Simulation summary

A (100)-oriented surface of beryllium mercury sulfide BeHg<sub>3</sub>S<sub>4</sub> (I-42m) (8.4 Å film) was studied in PBEsol, where its CBM depth below vacuum equals 5.28 eV.

The neutral hydrogen interstitial in Al<sub>3</sub>N<sub>2</sub>As (P6<sub>3</sub>mc) (48-atom cell) was studied in HSE06, where its electronic density of states near the Fermi level (within about 0.4 eV) equals 0.055 states/eV per atom.

the intermetallic V<sub>3</sub>Ir(110) surface (Fm-3m) (10.5 Å film) was studied in PBEsol, where its work function Φ equals 4.86 eV.

A neutral Mg-on-Cu antisite (6-fold site) in MgCu5 (F-43m) (48-atom cell, Cu-rich) was studied in AM05 (remark: doubtful: it includes the strain energy of another functional's geometry), where its formation energy equals 0.36 eV.